First-principles data

Formula  Symmetry  System  Theory  Remark  Result
LuBiO3  No. 62  point defect Va_Bi  HSE06  further charges may be stable; From another starting structure this defect rearranged the whole cell, so a lower form exists, its energies are upper limits, and its levels may be wrong  transition level above valence band (+1/-3) 0.80 eV; transition level below conduction band (+1/-3) 3.16 eV
Ba2SrWO6  R-3  K on Ba's site  r²SCAN with HSE06 band edges  -  transition level above valence band (0/-1) 1.17 eV; transition level below conduction band (0/-1) 3.27 eV
AlN  -  point defect Pd_i  r²SCAN with HSE06 band edges  -  transition level above valence band (+4/+3) 0.11 eV; transition level below conduction band (+4/+3) 5.49 eV; transition level above valence band (+3/+2) 0.50 eV; transition level below conduction band (+3/+2) 5.10 eV; transition level above valence band (+2/+1) 1.52 eV; transition level below conduction band (+2/+1) 4.08 eV
delafossite YCuO2  No. 166  point defect Dy_Y  r²SCAN with HSE06 band edges  4f levels left out  transition level above valence band (0/-2) 3.34 eV; transition level below conduction band (0/-2) 0.58 eV